First-principles data

| crystal | symmetry | system | functional | remark | result |
|---|---|---|---|---|---|
| amorphous In-Ga-Zn oxide (In:Ga:Zn = 5:1:3) | - | O atom (bonded to 1 In and 2 Zn; 1.89 Å from the defect) at an O vacancy holding two H (charge +2; as one H on metal and a hydroxyl; the missing O was bonded to 2 In, 1 Ga and 1 Zn; nearest metals In at 2.2 Å, Zn at 2.2 Å, In at 2.3 Å, Ga at 2.3 Å and In at 3.4 Å) | r²SCAN | such values missed their lab check; a learned potential made the glass | ¹⁷O quadrupole coupling C_Q (eQV_zz/h) 4.45 MHz; quadrupolar asymmetry parameter η$_{Q}$ 0.82 |
| a-InGaO (In:Ga = 1:2) | - | O atom (of a hydroxyl; neighbours Ga at 1.97 Å (which has 4 O), In at 2.21 Å (6 O), In at 2.42 Å (6 O); H at 0.995 Å; 1.0 Å from the defect) at interstitial H (charge +1; as a hydroxyl; nearest metals Ga at 2.3 Å, In at 2.6 Å, In at 2.6 Å, Ga at 2.7 Å and Ga at 2.7 Å), 1 eV broadening, energies calibrated against the measured ZnO peak | r2SCAN with a full core hole | such values missed their lab check; a learned potential made the glass | O K-edge absorption onset at a cross section of 0.25 Mb 533.73 eV; centre of gravity of the oxygen K-edge X-ray absorption spectrum over 528–548 eV 539.47 eV; O K-edge XAS peak position (only peak) 539.0 eV |
| In-Ga-Zn oxide (amorphous, 5:1:6 metal atomic ratio) | - | Zn atom (with a share of the trapped electrons; neighbours O at 1.93, 2.08 and 2.13 Å; nearest metal Zn at 2.46 Å; 1.64 Å from the defect) at an O vacancy with one H 2.7 Å away (charge -1; as H on metal; the missing O was bonded to 1 In and 3 Zn; the metals nearest to the vacant site are Zn at 1.6 Å, Zn at 1.8 Å, In at 2.0 Å, Zn at 2.2 Å and Zn at 3.1 Å) | HSE06 on r2SCAN geometries | such values missed their lab check; a learned potential made the glass; it may ionize in a larger cell; metals trap two of the electrons, and in HSE06 such forms are almost never as stable as charge +1 | ⁶⁷Zn quadrupole coupling constant (C_Q) -18.0 MHz; quadrupolar asymmetry parameter η$_{Q}$ 0.81 |
| ordered In$_{0.75}$Al$_{0.25}$As | No. 215 | rhenium at the aluminum position, ordered phase of the alloy | DD-RSH-CAM | - | zero-phonon energy for electron capture at a centre of charge +1 0.60 eV; relaxation energy E$_{rel}$ (electron capture, initial charge +1) 0.08 eV; PL band maximum ħω_max for radiative capture of a CBM electron in charge state +1 0.51 eV; spectral width of the emission at T = 300 K (e⁻ capture, initial q = +1) 0.16 eV |
| tungsten adatom on niobium (100) | - | - | r2SCAN+rVV10 | this method missed its lab check on metal adatoms | adsorption energy relative to the free atom (negative = bound) -7.420 eV |
| chlorinated α-Al$_{2}$O$_{3}$(0001) (5.1 nm⁻² terminal Cl, 5.1 nm⁻² bridging OH) | - | reaction O-H* + WF6 → O-WF5* + HF (first ligand exchange), simulation box cross-sectional area: 1.37 nm2 | HSE06-D3(BJ)//r2SCAN+rVV10 | - | computed thin-slab band gap including surface states before the reaction 6.88 eV; pre-reaction HOMO level of the slab relative to E$_{vac}$ -9.46 eV; pre-reaction slab LUMO (vs. vacuum) -2.58 eV |
| short-circuited Ru(0001)/Hf$_{0.5}$Zr$_{0.5}$O$_{2}$(111)/Ru(0001) capacitor with a polar Pca2_1 film | - | 6 cation planes thick, ordered alloy, hcp Ru strained to fit the film, abrupt single-domain model, polarization counted from cubic fluorite, with Sc in place of all the outermost cations and 1/2 O removed for each outermost cation at its top interface, polarized away from the top interface | LDA on r2SCAN+rVV10 geometries | the same calculation in HSE06 missed its lab check | n-type Schottky barrier with polarisation pointing away from the interface 1.83 eV; Φ$_{n}$ (P pointing toward the interface) 1.64 eV; hole Schottky barrier height with polarization pointing away from the interface 2.10 eV; hole Schottky barrier height with polarization pointing toward the interface 2.29 eV |
| the reaction Al(C2H5)3* → Al(C2H5)2* + C2H5* on Al/Sc-terminated Al3Sc(111) precovered with 2.5 (MeCp) per nm² | - | 2.03 nm² cell | rev-vdW-DF2 | the layer rearranges into a higher form than its reference, and a lower one may exist; may include a further rebuilding of the surface | breaking Al-C bond distance at the TS 2.50 Å; ν$_{imag}$ of the transition state (magnitude, slab frozen) 71 cm^-1; net Bader charge of the adsorbate at the transition state -0.80 e; zero-point energy correction to the forward activation energy 0.01 eV |